[r2SCAN meta-GGA] tetragonal ZnMnGe(0 0 1) (No. 129): surface formation energy = 0.9 J/m²
[r²SCAN+rVV10] monoclinic ordered In0.125Ga0.875N(0 0 1) (No. 8): surface formation energy = 1.9 J/m²
[r2SCAN meta-GGA] orthorhombic InPt3Mg2(1 3 1) (No. 65): surface formation energy = 1.2 J/m²
[RPBE] Ce2Ni5B4 (C2/m), (001) surface, no spin: surface formation energy = 1.3 J/m²
[r2SCAN meta-GGA] orthorhombic InS(1 2 0) (No. 58): surface formation energy = 0.6 J/m²
[r²SCAN+rVV10] monoclinic Pd3Ta4Te16(1 0 1) (No. 12): surface formation energy = 0.3 J/m²
[r2SCAN meta-GGA] rhombohedral Zr4HoNd3O14(20-25) (No. 166): surface formation energy = 1.3 J/m²
[r²SCAN+rVV10] cubic Al16Pd7Sc6(3 3 1) (No. 225): surface formation energy = 1.7 J/m²
[r²SCAN+rVV10] Bi2SbTe (R-3m), (01-15) surface: surface formation energy = 0.3 J/m²
[r2SCAN meta-GGA] monoclinic ScBaF5(1 1 -1) (No. 15): surface formation energy = 0.4 J/m²
[r²SCAN+rVV10] trigonal Al2Mg2Te2S3(0001) (No. 164): surface formation energy = 0.1 J/m²
[r2SCAN meta-GGA] monoclinic Pt2CuS4(1 0 0) (No. 10): surface formation energy = 0.9 J/m²
[r2SCAN meta-GGA] LiPdTe (F-43m), (110) surface: surface formation energy = 0.6 J/m²
[r2SCAN meta-GGA] Ba4HfO6 (R-3c), (10-11) surface: surface formation energy = 0.8 J/m²
[r²SCAN+rVV10] monoclinic OsGd2(0 1 0) (No. 11): surface formation energy = 1.2 J/m²
[r2SCAN meta-GGA] HfZrO4 (P21/c), (001) surface: surface formation energy = 1.5 J/m²